Calculated properties

An In atom (neighbours O at 2.02, 2.06, 2.07 and 2.11 Å; nearest metal Ga at 3.13 Å; 2.48 Å from the defect) at an O vacancy (charge +2; the missing O was bonded to 1 In and 2 Ga; nearest metals In at 2.5 Å, Ga at 2.6 Å, Ga at 2.8 Å, Zn at 3.3 Å and Zn at 3.3 Å) in amorphous InGaZnO4 of low density (4.75 g/cm³) was studied in r2SCAN ΔSCF (remark: not checked against measurements; a learned potential made the glass; without the cell's charged background, about 0.2 eV higher per unit of positive charge), where its In 3d chemical shift in binding energy, referenced to the average of all In sites in the defect-free film equals 0.85 eV.